F-covered Si(100)-p(2×1) with all dimers doubly occupied (one F per dimer Si), C atom (bonded to 3 H and N; C-N 1.47 Å; one of 2 alike) of intact adsorbed Zr(NMe2)4, adsorption density 0.85 nm⁻² | r²SCAN ΔSCF on r²SCAN+rVV10 geometries (remark: not checked against measurements; at best metastable, as a reacted form is lower) | ΔE<sub>B</sub>(C 1s) referenced to the mean of 8 C atoms bonded to 3 H and N in gas-phase TDMAZ: 0.63 eV | initial-state part of the C 1s shift (relative to C bonded to 3 H and N in gaseous Zr(NMe2)4, a mean over 8 such atoms): 2.21 eV | final-state (screening) component of the C 1s core-level shift relative to C bonded to 3 H and one N neighbour in gaseous tetrakis(dimethylamido)zirconium, averaged over 8 such atoms: -1.58 eV
interstitial Li near the interface of HfO2/SiO2 on Si(001) (model 2), 2.3 Å into the amorphous SiO2 from interface 3, the second interface of SiO2 with HfO2, bonded to 2 O at charge +1, Fermi level at the VBM of Si, against bcc Li | r2SCAN meta-GGA (remark: one site in one model; not checked against measurements) | ΔE<sub>f</sub>, charge state +1: -1.99 eV
missing O atom near the interface of amorphous SiO<sub>2</sub> with amorphous InGaZnO<sub>4</sub>, atomistic model 2, 3.2 Å from interface 1 on the amorphous InGaZnO<sub>4</sub> side | r2SCAN meta-GGA (remark: one site in one model; one charge is only metastable; the glass itself may hold the carrier; the defect moves or rebonds away from this site; an unsure charge correction; a lower structure may be missing; the same calculation in HSE06 missed its lab check) | thermodynamic transition level ε(+2/0) relative to the valence band maximum of amorphous InGaZnO<sub>4</sub>: 2.23 eV
amorphous HfO<sub>2</sub> surface with OH at an areal density of 6.7 nm⁻², F atom (bonded to S; F-S 1.57 Å; one of 2 alike) of intact adsorbed SF4, adsorption density 0.84 nm⁻² | r²SCAN+rVV10 (remark: one small patch, and a learned potential made the glass) | height h above the top non-H atom of the adsorbate-free slab: 0.2 Å
reaction Ti(CH3CH(CH3)O)2N* → Ti(CH3CH(CH3)O)N* + CH3CH(CH3)O* on N/Ti-terminated TiN(100) | harmonic transition-state theory on r²SCAN+rVV10//rev-vdW-DF2 (remark: the same calculation in rev-vdW-DF2 missed its lab check on barriers) | base-10 logarithm of the forward reaction rate constant in s⁻¹ at 200 °C: -6.9 | base-10 logarithm of the forward reaction rate constant in s⁻¹ at 300 °C: -3.6 | base-10 logarithm of the forward reaction rate constant in s⁻¹ at 400 °C: -1.2 | log10 k<sub>b</sub> (s⁻¹ per site, unit coverages) at 300 °C: 8.2
Re diffusion along the (11-22)[1-100] symmetric tilt grain boundary in hcp Ru | GGA-PBEsol (remark: the same calculation in r2SCAN missed its lab check) | migration energy of the Re–vacancy pair on Ru sites along [1-100]: 2.22 eV | migration energy of the Re–vacancy pair on Ru sites along [11-2-3]: 1.29 eV
alpha-tin monoxide, Y<sub>Sn</sub>–Y<sub>Sn</sub>, charge 0, atom: Y with 5 O at 2.10 to 2.26 Å, part of the defect | r²SCAN ΔSCF (remark: such values missed their lab check, which had only other elements; less sure, as charge may have moved towards the hole) | ΔE<sub>B</sub>(Y 3d) relative to Y_Sn (q = +1): -0.92 eV | final-state relaxation contribution to the Y 3d BE shift (reference: Y on the Sn sublattice at charge +1): 0.40 eV
SiH(SiH<sub>3</sub>)F-SiH<sub>3</sub> + ClO⁻ reaction in water (Si–Si bond oxidation, silicon cluster model), with 3 extra water molecules treated explicitly, 1 mol L⁻¹ etchant, oxidation via a multistep mechanism | r²SCAN-D4/SMD//B3LYP-D4 (remark: this method missed its lab check; no saddle was found, so a constrained structure stands in for it) | Gibbs free energy of the first transition state (Si-O bond formation) relative to the separated reactants at 25 °C: 34.5 kJ/mol
tantalum carbide (TaC) [Fm-3m, No. 225], interstitial vanadium atom | r2SCAN meta-GGA | net Bader charge of vanadium: 1.04 e | local magnetic moment on V: 0 μB | trace of the relaxation volume tensor: 20.4 Å³ | shortest vanadium-carbon distance: 1.93 Å | shortest vanadium-tantalum distance: 2.35 Å
pristine (-111) facet of monoclinic-phase ZrO<sub>2</sub>, ordered monolayer of the phosphonic acid C7H9O3P (R-PO(OH)2 → RPO3H* + H*, R = benzyl, H* on a surface anion), areal density 4.51 nm⁻², 2-molecule supercell | optB88-vdW on rev-vdW-DF2 geometries (remark: not checked against measurements; a proton has passed between the heads, so the equation gives their average form) | monolayer formation energy per molecule from the uncoated substrate and the vapor (negative values favorable): -3.10 eV
(110) surface of tungsten, initially bare, with 4.7 hydrogen atoms added per square nanometer, recoil ejection of W from the surface, one trajectory following a 11.54 eV push of W directly away from the surface along its normal, 10 W-W and 2 W-H bonds holding it, 1.11 Å beneath the uppermost atom, 0.85 nm² cell at 0 K | r²SCAN molecular dynamics | normal kinetic energy of the W atom at 161.42 fs: 1.24 eV | normal kinetic energy of the W atom at 210.32 fs: 0.78 eV | normal kinetic energy of the W atom at 271.33 fs: 0.56 eV
a-In–Ga–Zn–O with cation ratio In:Ga:Zn = 1:3:2, O atom (neighbours Zn at 1.99 Å (which has 4 O), Zn at 2.03 Å (4 O), Zn at 2.05 Å (4 O), In at 2.11 Å (5 O)), pristine, quenched model 5, 1 eV broadening, energies calibrated against the measured ZnO peak | r²SCAN with a full core hole (remark: not checked against measurements; a learned potential made the glass) | O K-edge absorption cross section at the 1st of 3 peaks: 0.92 Mb | O K-edge XAS peak cross-section (peak 2 of 3): 0.93 Mb | oxygen K-edge X-ray absorption cross section at peak 3 of 3: 0.42 Mb
amorphous Ga-Zn mixed oxide with a molar Ga-to-Zn ratio of 5:1, Ga atom (bonded to 4 O; 3.52 Å from the defect) at an O vacancy (charge 0; the missing O was bonded to 3 Ga; nearest metals Ga at 1.5 Å, Ga at 1.5 Å, Ga at 2.4 Å, Ga at 2.9 Å and Ga at 3.3 Å) | r2SCAN meta-GGA (remark: not checked against measurements; a learned potential made the glass; with the core hole its sign may differ) | initial-state Ga 1s core-level shift (CLS) from the mean Ga binding energy in the defect-free film: -0.19 eV | initial-state Ga 1s core-level shift (CLS) from the same atom's binding energy in the pristine structure: -0.23 eV
Al_Hf point defect close to the interface of amorphous HfO<sub>2</sub> on amorphous InGaZn<sub>4</sub>O<sub>7</sub>, d = 1.0 Å from interface 1 into a-HfO<sub>2</sub>, local coordination 5 × O | HSE06 hybrid DFT (remark: one site in one model; a metastable level; involves a charge at which the stack's own anions bond to each other; not converged with the cell's size; this method missed its lab check; includes rebonding) | configuration coordinate displacement ΔQ for the +1/0 transition: 18.0 amu^½ Å
magnesium aluminate (MgAl<sub>2</sub>O<sub>4</sub>) [Fd-3m, No. 227], spinel-type structure, tensile loading in the [110] direction, remaining stresses relaxed to zero | r2SCAN meta-GGA (remark: past the first instability in r2SCAN) | shortest interatomic distance d(Mg–O) at the highest stress for pairs that were neighbours before straining: 1.94 Å | max. Mg-O interatomic distance at max. stress (zero-strain neighbor list): 2.45 Å | shortest interatomic distance d(Al–O) at the highest stress for pairs that were neighbours before straining: 1.75 Å | max. Al-O interatomic distance at max. stress (zero-strain neighbor list): 2.27 Å
adsorbed Pt atom (Pt_ad) on free-standing monolayer 1T-SnSe<sub>2</sub> | dielectric-dependent range-separated hybrid r²SCAN | ground-state charge for electron chemical potential at midgap: 0.00 e | upper limit of the stable charge-state range: 2 e | minimum stable charge state: 0.00 e